nickel indium antimonide (NiIn₂Sb₃) (P2) by r2SCAN+rVV10 => volume 29 Å³/atom
FeIrPd2 (I4/mmm) by r2SCAN => volume 14 Å³/atom